Simulation summary

According to MEAM (force field), CoPt8 (I4/mmm) (+1.5% equibiaxial strain in (001)) (remark: without LO-TO splitting) has a highest zone-center phonon frequency of 178 cm-1.
At the PBEsol0 level, KIrS2 (P-3m1) (remark: without LO-TO splitting) shows a highest zone-center phonon frequency of 359 cm-1.
At the DFT-PBEsol level, chalcopyrite GaAlN2 (-1.5% equibiaxial strain in (001)) (remark: without LO-TO splitting) shows a highest zone-center phonon frequency of 727 cm-1.
According to DFT-r2SCAN, Mg2HgZn3S6 (P3m1) (remark: without LO-TO splitting) has a highest zone-center phonon frequency of 408 cm-1.
According to PET-MAD-S 1.6+D3(BJ) (machine-learned potential), C4F12P2 (P-1) (under 1.5 GPa pressure) (remark: without LO-TO splitting) has a highest zone-center phonon frequency of 1184 cm-1.
According to DFT-PBEsol, Ti4AuInN2 (P-6m2) (remark: without LO-TO splitting) has a highest zone-center phonon frequency of 602 cm-1.
According to DFT-HSE06, Ca4BiTe2Br (I4/mmm) (remark: without LO-TO splitting) has a highest zone-center phonon frequency of 180 cm-1.
At the HSE03 level, VMo5 (Cmmm) (remark: without LO-TO splitting) shows a highest zone-center phonon frequency of 305 cm-1.
At the DFT-HSE06 level, InAu2Al (P4/mmm) (remark: without LO-TO splitting) shows a highest zone-center phonon frequency of 239 cm-1.
According to PET-MAD-S 1.6 (machine-learned potential), YLuV2Se8 (I-4) (+0.75% equibiaxial strain in (001)) (remark: without LO-TO splitting) has a highest zone-center phonon frequency of 339 cm-1.
According to DFT-PBEsol, MnNiP4 (P2/m) (remark: without LO-TO splitting) has a highest zone-center phonon frequency of 479 cm-1.
At the DFT-PBEsol level, Ga5AlP5As (P3m1) (remark: without LO-TO splitting) shows a highest zone-center phonon frequency of 443 cm-1.
At the DFT-r2SCAN level, LuCuO2 (P6_3/mmc) (-1.5% equibiaxial strain in (10-10)) (remark: without LO-TO splitting) shows a highest zone-center phonon frequency of 773 cm-1.
At the PET-OMat-S (machine-learned potential) level, ScRhNiCu (F-43m) (remark: without LO-TO splitting) shows a highest zone-center phonon frequency of 224 cm-1.
According to r2SCAN+D3(BJ)-ATM, LiNbO3-type zinc metastannate (R3c) (remark: without LO-TO splitting) has a highest zone-center phonon frequency of 706 cm-1.
At the DFT-PBEsol level, Mg2YSi2 (P4/mmm) (-1.6% equibiaxial strain in (001)) (remark: without LO-TO splitting) shows a highest zone-center phonon frequency of 478 cm-1.